## WN (space group #186)
PBEsol results
density of states within about 0.2 eV of the Fermi level: 0.669 states/eV per atom
mean Fermi velocity: 4.005 10⁵ m/s

## Ag3Sb (space group #187), under biaxial strain of -2% in the (0001) plane
PBEsol results
remark: doubtful
density of states within about 0.2 eV of the Fermi level: 0.319 states/eV per atom
mean Fermi velocity: 10.29 10⁵ m/s

## Ni3GaN (space group #221)
PBEsol results
density of states within about 0.2 eV of the Fermi level: 0.383 states/eV per atom

## Fe2Si (space group #194), at 1.5 GPa
PBEsol results
density of states within about 0.2 eV of the Fermi level: 0.978 states/eV per atom
spin polarisation near the Fermi level: -39.20 %
largest spin moment on one atom: 2.029 μB

## ZrTaPtZn (space group P4mm)
PBEsol results
density of states within about 0.2 eV of the Fermi level: 0.933 states/eV per atom
mean Fermi velocity: 3.750 10⁵ m/s

## Ge2SbGaTe5 (space group #156), under biaxial strain of +2.4% in the (0001) plane
r2SCAN results
remark: doubtful
density of states within about 0.2 eV of the Fermi level: 0.162 states/eV per atom

## AlFe2Si (space group #225)
PBEsol results
density of states within about 0.2 eV of the Fermi level: 0.767 states/eV per atom
mean Fermi velocity: 3.241 10⁵ m/s
Drude plasma energy (mean over directions): 5.265 eV
resistivity times mean free path, ρλ (mean over directions): 7.445 10⁻¹⁶ Ω m²

## AsCoO3 (space group #99), at 6 GPa
PBE results
density of states within about 0.2 eV of the Fermi level: 0.352 states/eV per atom